First-principles data

* Cs3Bi [Fm-3m]: HSE06 calculated band gap 0.80 eV [experimental value: band gap = 0.55 eV (β)]
* Mn5Co6Ge [Immm, #71]: r2SCAN density 8.45 g/cm³, energy above competing phases 46 meV/atom, cohesive energy 4.20 eV/atom, states at Fermi level 0.53 per eV per atom
* PbTi2O5 [Pmmn, #59]: r2SCAN+U shear modulus 37 GPa, Young's modulus 89 GPa
* TaNb3Ni2 [Fmm2]: r2SCAN volume 15.6 Å³ per atom
* Heusler Co2MnSi [Fm-3m], (110) surface: r2SCAN surface energy 2.41 J/m²
* TaMnCo4 [F-43m, #216]: r2SCAN density 10.62 g/cm³, energy above competing phases 36 meV/atom, cohesive energy 5.17 eV/atom, states at Fermi level 0.85 per eV per atom
* Fe5B [P-6m2, #187]: PBEsol+DMFT at 600 K with a fixed double counting magnetic ions' share of the states at the poorer edge of the gap by DMFT, taken as 0 if there is no gap or a wide band sets it 0.00 %, mean lasting moment of the Fe atoms by DMFT 1.26 μB
* Na4Ba3P4 [Immm, #71]: r2SCAN+rVV10 formation energy -0.91 eV per atom